rVV10 run on zirconium diselenide in R-3m, cell parameters taken from ZrS2 finished: lowest Γ-point phonon frequency excluding acoustic modes (imaginary reported as negative) = 29.04 cm-1
DFT (PBEsol) run on intermetallic MnPd7 in Fm-3m (remark: not the ground state; doubtful: two programs disagree under PBEsol) finished: electronic density of states near the Fermi level (within about 0.2 eV) = 1.317 states/eV per atom, spin polarisation of the electronic states near the Fermi level = -9.98 %, largest on-site spin moment = 4.078 μ_B
DFT (r2SCAN) run on K2TaSBr5 in I4mm (remark: doubtful) finished: hole conductivity effective mass (directional harmonic mean) = 1.216 m₀
DFT (PBEsol) run on intermetallic TiTa2Ru in I4/mmm finished: incompressibility = 214 GPa
DFT (PBEsol) run on Sn2Ge3S2Se3 in R3m, ε_[0001] = -1.5%, uniaxial (remark: doubtful: it relaxed to a cell whose proportions differ from the given one's by over 8%) finished: lowest Γ-point phonon frequency excluding acoustic modes (imaginary reported as negative) = -38.57 cm-1
r2SCAN+D4 run on barium cadmium fluoride Ba2CdF6 in P-3m1 (remark: without LO-TO splitting) finished: maximum zone-center phonon frequency (no LO-TO splitting) = 447 cm-1
PET-OMAD-S (machine-learned potential) run on chalcopyrite cadmium tin arsenide finished: incompressibility = 54 GPa
DFT (PBEsol) run on osmium disilicide in Fm-3m, cell parameters taken from FeSi2 (remark: without LO-TO splitting) finished: maximum zone-center phonon frequency (no LO-TO splitting) = 427 cm-1
HSE12s run on L12 MnNi3 finished: magnetization M = 1.59 μ_B/atom [experiment: saturation moment per atom 1.02 μB (Cu3Au type (L1_2))]
hybrid DFT (HSE06) run on Zn2PbSeS3 in Cm finished: calculated VBM–CBM gap = 1.50 eV
PBEsol+D3(BJ) run on InAl5P6 in R3 finished: E_form = -0.45 eV per atom
DFT (PBEsol) run on InAlP2 in I-42d, +1.5% biaxial strain in the (001) plane finished: E(ε) − E(0) = 3.117 meV/atom, average in-plane stress (σ_xx + σ_yy)/2 (tensile > 0) = 1.525 GPa
DFT (r2SCAN) run on intermetallic Ti3Au in P4/mmm finished: E_form = -0.26 eV per atom
PET-MAD-S 1.6 (machine-learned potential) run on PbCd2S2Se in Cmc2_1 (remark: without LO-TO splitting) finished: maximum zone-center phonon frequency (no LO-TO splitting) = 289 cm-1
DFT (r2SCAN) run on hafnium titanium carbide Hf2TiC2 in R-3m finished: average volume per atom = 13.9 Å³ per atom
DFT-LDA run on LaAgAs in P-6m2 finished: E_form = -0.84 eV per atom